Within hybrid DFT (HSE06), Ga at the C position in zinc-blende SiC is found to have a d_min(Ga–Si), q = 0 of 2.16 Å, a Δr(Ga) from the lattice site, q = 0 of 0.07 Å, a d_min(Ga–Si), q = -1 of 2.15 Å and a Δr(Ga) from the lattice site, q = -1 of 0.00 Å.